r2SCAN shifted to the HSE06 gap + spin-orbit coupling predicts that PbMgSi2O6 in C2/c has an absorption threshold for vertical transitions at α = 1 μm⁻¹ of 4.81 eV, a calculated excess of the optical onset over the energy gap of 0.01 eV, an absorption threshold for vertical transitions at α = 10 μm⁻¹ of 5.28 eV, a direct optical absorption coefficient α at λ = 589 nm of 0.00 per μm and an ideal solar conversion efficiency of a 0.5 micron thick PV cell without phonon-assisted absorption of 0.0 %.
r²SCAN gives Sr2In7Ga in P-4m2 a nearest-neighbour spacing d(In–In) of 2.79 Å, a minimum indium–gallium bond distance d_min of 2.88 Å and a minimum strontium–indium bond distance d_min of 3.70 Å.
r²SCAN gives YCo2Al10 in Cmcm a reflectivity at 450 nm of 59 %, a reflectivity at 550 nm of 61 %, a reflectivity at 633 nm of 62 % and a reflectivity at 650 nm of 63 %.
r²SCAN gives Fe7Ge4 in P-6m2 a net magnetization of 1.48 Bohr magnetons per atom.
r2SCAN+rVV10 gives C18H42O2OsP2 in P-1 an E_hull of 116 meV/atom, a cohesive energy of 4.18 eV atom⁻¹, a volumetric mass density of 1.72 g/cm3 and a formation enthalpy with spin-orbit coupling of -0.206 eV atom⁻¹.
r2SCAN+rVV10 gives Ba2Pd3SnSb4 in P-4m2 a tin 5p occupation number per atom of 2.6, an antimony 5s occupation number per atom of 1.7, an EF-referenced center of mass of the occupied Sb 5s partial DOS of -9.61 eV, an antimony 5p occupation number per atom of 3.7 and an EF-referenced center of mass of the occupied Sb 5p partial DOS of -3.22 eV.
r²SCAN predicts that Pd2PtAl3 in P4/mmm has a width of the hyperbolic frequency range of 0.00 eV and an average imaginary part of the interband relative permittivity (800–2500 nm) of 6.9.
r2SCAN+rVV10 predicts that Na2PuBr5 in Cmcm has an unsigned on-site spin magnetic moment (Pu, w/ SOC) of 4.61 Bohr magnetons and a total ms (with SOC) of 4.86 μB per formula unit.
r²SCAN gives Mg5In5Sn2 in C2/m a lightness (L*) of 93, a color coordinate a* of -1, a CIE 1976 b* coordinate of -1 and a CIELAB chroma of 1.
r²SCAN gives Zr3Fe in C2/m a net magnetization of 0.00 Bohr magnetons per atom.
r2SCAN+rVV10 gives silver(I) tricyanomethanide in Ima2 a ΔHf of 0.51 eV atom⁻¹.
r2SCAN+U gives olivine lithium nickel phosphate an average electron effective mass of 7.80 m0.
r2SCAN+rVV10 gives TlGdTe2 in R-3m a cell volume per atom of 34.6 Å³ per atom.
r2SCAN+rVV10 predicts that KLiCe2Se4 in Cmcm has an E_hull of 8 meV/atom, a cohesive energy of 4.72 eV atom⁻¹ and a volumetric mass density of 4.66 g/cm3.
r²SCAN gives Y2Co3NiP4 in P-4m2 a cell volume per atom of 13.9 Å³ per atom.
HSE predicts that lithium lead triiodide in P2_1/m has a calculated energy gap of 3.34 eV.
r2SCAN shifted to the HSE06 gap predicts that As2Te2O9 in Cc has an absorption threshold for vertical transitions at α = 1 μm⁻¹ of 4.67 eV, a calculated excess of the optical onset over the energy gap of 0.21 eV, an absorption threshold for vertical transitions at α = 10 μm⁻¹ of 4.91 eV, a direct optical absorption coefficient α at λ = 589 nm of 0.00 per μm and an ideal solar conversion efficiency of a 0.5 micron thick PV cell without phonon-assisted absorption of 0.0 %.
r²SCAN gives CdPdTeO6 in P-31c an O quadrupolar coupling constant CQ (absolute value) of 8.79 MHz and a maximum oxygen nuclear quadrupole resonance (NQR) frequency of 2.57 MHz.
r2SCAN+rVV10 predicts that C12H16Br2N4NiO4 in P2_1/c has a valence-band separation Ev1 − Ev2 within the VBM spin channel of 0.00 eV and an energy distance to the opposite-spin VBM of 0.42 eV.
HSE gives PbAl2Se2S2 in Cccm a calculated smallest valence-to-conduction band separation at the same k-point of 3.02 eV, a calculated band-gap energy (incl. SOC) of 2.41 eV and a calculated lowest direct energy gap with spin–orbit effects of 2.41 eV.
r2SCAN+rVV10 gives SrAlAs in Pnma a ΔHf of -0.93 eV atom⁻¹.
r²SCAN gives Ba2MgIn3 in Cm a shear modulus μ of 21.2 GPa, an elastic modulus of 52.0 GPa, a Poisson's ratio of 0.23, a volumetric mass density of 5.38 g/cm3, a modulus of hydrostatic compression of 31.3 GPa and a universal anisotropy factor AU of 0.45.
r2SCAN+rVV10 predicts that Na3PaSe4 in Cmmm has a b-axis hole effective mass of 2.4 m0, a hole mass along the a-axis of 2.8 m0 and a c-axis hole effective mass of 3.1 m0.
r2SCAN+rVV10 gives K3Pu2SbTe6 in C2/m a mean Bader charge on potassium atoms of 0.79 e, a mean Bader charge on plutonium atoms of 1.62 e, a mean Bader charge on antimony atoms of 0.77 e and a mean Bader charge on tellurium atoms of -1.06 e.